Computed values

diffusion of the Si self-interstitial along the (103)[010] symmetric tilt grain boundary in C11b MoSi2
functional: r2SCAN
remark: not checked against measurements
segregation energy relative to the same defect in bulk MoSi2 (negative = favourable): -0.79 eV

diffusion of the Si vacancy along the coincidence interface of tetragonal MoSi2(110) with TiN(001), matched at 6:12 surface cells, rotated by 1.7°, TiN strained by 2.7% and -3.8%
functional: r2SCAN
remark: this method missed its lab check; an idealized interface
segregation energy relative to the same defect in bulk MoSi2 (negative = favourable): -2.03 eV